## Ba2BiNbO6 (space group P4/mmm)
MS2 results
density of states within about 0.2 eV of the Fermi level: 0.120 states/eV per atom

## SnGe3Se4 (space group Cmmm)
DFT (PBE) results
energy of formation: -0.26 eV per atom

## β-cuprous chloride, uniaxially strained by -3% along [11-20], zero transverse strain
PBE+D4 results
energy relative to the unstrained cell: 3.750 meV/atom
uniaxial stress, positive in tension: -1.917 GPa

## manganese(II) chromite (space group I41md)
PET-OMat-S (machine-learned potential) results
remark: doubtful
lowest optical phonon at the zone centre (negative if imaginary): 186.5 cm⁻¹

## AuAg3In (space group R3m)
DFT (PBEsol) results
lattice constant a: 2.970 Å
lattice constant c: 35.12 Å
density: 11.80 g/cm³
mean distance to the nearest neighbour: 2.872 Å
shortest distance from In to its first shell of neighbours: 2.970 Å
longest distance from In to its first shell of neighbours: 2.985 Å

## MnZnAl4Te8 (space group C2)
MACE-MPA-0 (machine-learned potential) results
remark: without LO-TO splitting
top optical phonon: 320 cm⁻¹

## HgZnS2 (space group P3m1)
PET-MAD-S 1.6 (machine-learned potential) results
lowest optical phonon at the zone centre (negative if imaginary): 38.13 cm⁻¹

## Pb2ZrTiO6 (space group P4mm), +1.2% biaxial strain in the (110) plane
PET-MAD-S 1.6 (machine-learned potential) results
energy relative to the unstrained cell: 2.388 meV/atom
mean in-plane stress, positive in tension: 2.303 GPa

## ZnHgSTe (space group P3m1)
DFT (PBE) results
lowest optical phonon at the zone centre (negative if imaginary): 31.37 cm⁻¹

## Ta3NbCN3 (space group Cm), under an applied pressure of 6 GPa
DFT (PBEsol) results
volume: 12.7 Å³ per atom

## Cu2ZnSnSe4 (space group I-42m), +1.6% uniaxial strain along [100]
DFT (PBE) results
energy relative to the unstrained cell: 0.750 meV/atom
uniaxial stress, positive in tension: 0.660 GPa

## calcite-type zinc(II) carbonate, ε_biax = +1.5% in the (0001) plane, all other strains zero
WC results
mean electron mass: 0.67 electron masses

## In2Ga3AlAs6 (space group Cm), (001) biaxial strain, ε = +1.5%
MACE-MPA-0 (machine-learned potential) results
volume: 26.1 Å³ per atom

## SrTaNb2O6 (space group Amm2), (100) biaxial strain, ε = -3%
DFT-LDA results
lattice constant a: 2.978 Å
lattice constant b: 11.27 Å
lattice constant c: 7.070 Å
density: 7.703 g/cm³
mean distance to the nearest neighbour: 2.007 Å
shortest distance from O to its first shell of neighbours: 1.897 Å

## KNaMgF4 (space group I4mm), (001) biaxial strain, ε = -3.6%
mBJ results
theoretical band gap: 10.93 eV

## beta-trisilicon tetranitride, uniaxially strained by +2.4% along [1-100], zero transverse strain
HSE06@PBE results
theoretical band gap: 5.85 eV
experimental value: unstrained Si3N4 (amorphous): band gap 5.0 eV (approximate value)

## Ag3Zn (space group Pm-3m)
LAK results
volume: 18.3 Å³ per atom

## Ge3Si3N8 (space group C2)
DFT (PBEsol) results
remark: doubtful
hole mass (harmonic mean over directions): 1.354 m_e

## AlBN2 (space group Pmm2)
r2SCAN+rVV10 results
hole mass (harmonic mean over directions): 1.653 m_e

## CaMnF4 (space group I4/mcm), +2.4% biaxial strain in the (001) plane
DFT (PBE) results
largest spin moment on one atom: 4.140 μB
energy relative to the unstrained cell: 6.100 meV/atom
mean in-plane stress, positive in tension: 2.914 GPa

## spinel Sn2SiN4
r2SCAN meta-GGA results
volume: 11.4 Å³ per atom

## WSeTe (space group P-3m1)
GLLB-SC results
theoretical smallest direct gap: 1.548 eV

## Pb5STe4 (space group C2/m)
DFT (PBEsol) results
energy of formation: -0.41 eV per atom

## InAlO3 (space group R32), +2.25% strain applied along the [1-100] axis
WC results
theoretical smallest direct gap: 2.627 eV

## Sr2AgCrO4 (space group P4/mmm)
PET-OMat-S (machine-learned potential) results
remark: not the ground state
elastic constant C44: 28.47 GPa

## LaHfN2 (space group P4/mmm)
PET-OMat-S (machine-learned potential) results
elastic constant C44: 104.9 GPa
Poisson's ratio (Hill average): 0.257
longitudinal speed of sound in a polycrystal: 5.701 km/s
transverse speed of sound in a polycrystal: 3.260 km/s
elastic Debye temperature: 437.3 K

## CaCr3Mn4O12 (space group Im-3)
PBE+U results
lattice constant a: 7.498 Å

## In7P6As (space group R3m)
GFN1-xTB (tight binding) results
volume: 26.8 Å³ per atom

## GaAl2NSb2 (space group Imm2)
DFT (PBE) results
energy of formation: -0.18 eV per atom

## ZrSiC2 (space group P3m1), P3m1 ordering, 25% unlike pairs
DFT (PBE) results
volume: 13.5 Å³ per atom

## TaWN2 (space group Pmm2), (010) biaxial strain, ε = +3%
vdW-DF2 results
density of states within about 0.2 eV of the Fermi level: 0.490 states/eV per atom
mean Fermi velocity: 4.273 10⁵ m/s
energy relative to the unstrained cell: 39.60 meV/atom
mean in-plane stress, positive in tension: 17.61 GPa

## Ba4Hf2ZrTiO12 (space group I4mm), -0.5% uniaxial strain along [100]
DFT (PBEsol) results
remark: doubtful
hole mass (harmonic mean over directions): 1.244 m_e